When Cu-for-Al substitution at the (112)[1-10] symmetric tilt grain boundary in the θ phase CuAl2 (0.83 nm² per antisite atom) is calculated with DFT (r2SCAN) (remark: not checked against measurements), the segregation energy from a substitutional site in bulk CuAl2 (negative if bound) (most stable site) is -0.73 eV.